Simulation summary

[PBEsol on HSE06 geometries] rutile TiO2 (space group #136), Co_Ti center, charge +2, spin 3/2, about Cs symmetry, nucleus: Co with 6 O at 1.81 to 1.91 Å, part of the defect, 1.83 Å from the atom with the most spin (remark: a lower, rearranged state exists): spin-up minus spin-down electron count in the atom's Voronoi cell = 0.955 electrons
[r2SCAN+rVV10] hydroxylated wurtzite ZnO(0001), with 5.6 bridging OH per nm², reaction O-H* + InCl3 → O-InCl2* + HCl (first ligand exchange), 1.08 nm² cell (remark: includes a rearrangement of the surface; the polar slab has an unscreened field): ΔE_ZPE for reactant adsorption before reaction = 0.06 eV
[HSE06-D3(BJ)//r2SCAN+rVV10] chlorinated monoclinic HfO2(-111) surface at a Cl coverage of 9.2 nm⁻², reaction Hf* + 4 Cl* + CF3COOH(g) → Hf vacancy + HfCl3(CF3COO)(g) + HCl(g) at a top Hf atom (originally bonded to 4 O and 3 Cl), 1.31 nm² cell (remark: r2SCAN+rVV10 missed its lab check on which materials etch; includes the strain of a crowded layer; may include a rearrangement of the surface): net reaction energy per atom removed = 2.11 eV
[rev-vdW-DF2] adsorbed CH2CHCHC → adsorbed CHCHCHC + adsorbed H on η2-CuAl(001) with Al/Cu termination, lattice axes labelled so that b < c < a (remark: not checked against measurements): energy of reaction with all species adsorbed separately = 0.41 eV